Calculated properties

Hf5Si3 (space group P63/mcm), Fe substitutional on Si, 1 in 12 by DFT-PBEsol => mean density of states in a window of roughly ±0.4 eV centred on E_F 0.601 states/eV per atom, spin polarization around the Fermi energy -0.58 %, M_tot per cell 0.621 μB, maximum spin magnetic moment on a single atom 0.624 μB
V6SnGe (space group Pm-3), neutral vacancy on the Ge sublattice, 32-atom cell by DFT-r2SCAN => mean density of states in a window of roughly ±0.4 eV centred on E_F 1.189 states/eV per atom
Ta8Zn (space group I4/mmm) by HSEsol => mean density of states in a window of roughly ±0.4 eV centred on E_F 0.737 states/eV per atom
Pd8Au2Te (space group C2/m) by DFT-r2SCAN => mean density of states in a window of roughly ±0.4 eV centred on E_F 0.795 states/eV per atom
Sc8AgGa2 (space group C2/m), neutral Sc vacancy (13-fold site), 33-atom cell by HISS (remark: doubtful: a label or description may not fit the structure that was computed) => mean density of states in a window of roughly ±0.4 eV centred on E_F 0.718 states/eV per atom
TaW3Se6Te2 (space group Pmm2), Ga substituting for W (site 2 of 3), 1 in 6 by DFT (LDA) => mean density of states in a window of roughly ±0.4 eV centred on E_F 0.541 states/eV per atom
Nb5Ge (space group Cmmm) by rev-vdW-DF2 => mean density of states in a window of roughly ±0.4 eV centred on E_F 0.878 states/eV per atom
Y5C (space group R-3m), neutral Y vacancy (site 3 of 3), 24-atom cell by r2SCAN+D3(BJ)+SOC => mean density of states in a window of roughly ±0.4 eV centred on E_F 1.215 states/eV per atom
Ba6PtSb2 (space group P31m), As substituting for Sb, 1 in 6 by DFT-PBEsol => mean density of states in a window of roughly ±0.4 eV centred on E_F 0.925 states/eV per atom
MgY2CoC (space group P4/mmm), Pd substitutional on Co, 16.7% Pd by DFT-PBEsol => mean density of states in a window of roughly ±0.4 eV centred on E_F 0.627 states/eV per atom
La4Po3Te (space group Pm-3m) by BEEF-vdW => mean density of states in a window of roughly ±0.4 eV centred on E_F 1.041 states/eV per atom, mixing energy relative to LaPo and LaTe in the Fm-3m structure 6.115 meV per atom
Ti2TaMo6 (space group C2/m) by DFT-r2SCAN => mean density of states in a window of roughly ±0.4 eV centred on E_F 0.812 states/eV per atom